First-principles data

V₂MoRu [P4/mmm, tetragonal] by PET-OMAD-S (machine-learned potential) -> shear modulus (Hill average) 104.2 GPa, Young's modulus (Hill average) 272.9 GPa, elastic constant C11 375.8 GPa, elastic constant C12 187.4 GPa, elastic constant C13 153.1 GPa, elastic constant C33 404.3 GPa
Na₄AgF₄Br [Cm, monoclinic] by r²SCAN -> energy of formation -2.29 eV per atom
VTaNbC3 [P4mm] by PET-OMat-S (machine-learned potential) -> energy of formation -0.51 eV per atom
TaNbAsN [Pc, monoclinic] by r²SCAN -> energy of formation -0.68 eV per atom